Calculations on the etch step (*O)SiCl3 + HF(g) → *OH + SiCl3F(g) (HF breaking the last Si-O back bond; once the site has reacted with 1 HCl) on hydroxylated (0001) surface of α-quartz SiO2 with 9.7 geminal Si-OH groups per nm² (simulation box with 1.44 nm² in-plane area) with RPBE//r2SCAN+rVV10 (remark: r2SCAN+rVV10 missed its lab check on barriers; a higher saddle may lie on the way) yield an E_act (adsorbed reactants → TS) of 1.54 eV, a transition-state energy minus the sum of the isolated reactant energies of 1.34 eV and a reverse activation barrier with respect to the adsorbed final state of 2.78 eV.

Calculations on the etch step (*Si)SiF3 → *SiF + SiF2(g) (SiF2 leaving; once the site has reacted with 2 HF) on mono-H-terminated Si(100)-(2×1) (one H bonded to each dimer atom) (periodic surface cell, 1.18 nm² in area) with HSE06-D3(BJ)//r2SCAN+rVV10 (remark: r2SCAN+rVV10 missed its lab check on barriers) yield an activation barrier of 2.24 eV, a reverse barrier height referenced to the adsorbed products of 0.43 eV and an effective activation energy E_a,eff (largest uphill climb from any state to a later one, desorption included) of 2.25 eV.